Simulation summary

Within WC, the scandium gold selenide ScAuSe2 (space group P-3m1) (remark: doubtful: it includes the strain energy of another functional's geometry) is found to have a ΔH_f of -0.92 eV per atom.